Computed values

Crystal & System & Functional & Remark & Result \\
\hline
Cu solute at the fcc Rh Σ5 (001) twist boundary & occupying Rh lattice sites, 1.38 solutes per nm² & LAK + Landauer transport & the same calculation in r2SCAN missed its lab check on pure metals' clean boundaries; may not be converged & RA_doped − RA_clean 0.023 fΩ m²; specific resistance (resistance × area) 0.398 fΩ m²; R̄ 48.9 %; Landauer conductance per unit cross-sectional area 1.227 ×10¹⁵ S/m² \\
atomic B adsorbed on Si-terminated IrSi(011) (axes b < a < c) & - & RPBE//rev-vdW-DF2 & the same calculation in rev-vdW-DF2 missed its lab check & formation energy referenced to gas-phase BH3 and H2 -0.01 eV \\
coherently strained Cu on V(100) & - & DFT-PBEsol & the same calculation in r2SCAN+rVV10 missed its lab check on wetting & energy change per atom on transferring metal from its unstrained bulk to monolayer 1 (negative when it wets) -0.17 eV; ΔE_f (ML 2) per atom vs. unstrained bulk metal -0.10 eV; ΔE_f (ML 3) per atom vs. unstrained bulk metal 0.09 eV; formation energy of the first monolayer per unit area, from the bulk metal and the bare substrate -0.31 J/m^2; average energy per atom to desorb the whole first monolayer as free atoms 4.25 eV; energy per film atom to move the first monolayer from on top of the substrate to just below its top layer 0.97 eV \\
zinc-blende BAs & Fe_B center & DD-RSH-CAM & this charge state isn't settled & d_NN(Fe–As) at q = +1 2.30 Å; distance of the Fe atom from the lattice site, charge +1 0.07 Å; d_NN(Fe–As) at q = 0 2.29 Å; distance of the Fe atom from the lattice site, charge 0 0.01 Å; d_NN(Fe–As) at q = -1 2.27 Å; distance of the Fe atom from the lattice site, charge -1 0.01 Å \\
4H-SiC & Ca_Si center, at a cubic (k) Si lattice site, total spin moment 1 μB in the -1 charge state and 0 μB in the -2 charge state & hybrid DFT (HSE06) & - & ΔQ (-1/-2) 1.15 amu^½ Å; largest atom displacement on changing charge state, -1/-2 0.11 Å \\
gaseous MoCl3(NEt2) & name: trichloro(diethylamido)molybdenum & r²SCAN-D4//ωB97X-D3(BJ) & the singlet is spin-contaminated, so the true gap is probably about twice this & singlet energy relative to the triplet (without ZPE) 0.33 eV \\
Al(CH3)3Cl_ads + MoO2Cl_ads → Al(CH3)2Cl_ads + MoO2(CH3)Cl_ads over Mo(110) & - & rev-vdW-DF2 & this method puts whole depositions too far uphill; a pose with a barely broken bond is lower & ΔE_rxn (species adsorbed separately) -0.90 eV \\
substrate-free ZrO2 film with a thickness of 8 cation layers, cut parallel to the (011) plane of the polar Pca21 crystal & polar along c, each face carrying 3 H2O per 38 Å² cell, with 1 H⁺ fewer on the positive face and 1 more on the negative face & r²SCAN+rVV10 & the same calculation in HSE06 missed its lab check; some molecules are loosely bound and turn easily; sensitive to the arrangement of H; the k-mesh can miss a band edge & depth of the bulk valence band maximum below the vacuum level of the positive polar face 6.49 eV; bulk-based ionization potential (IP) of the negative polar face 6.71 eV \\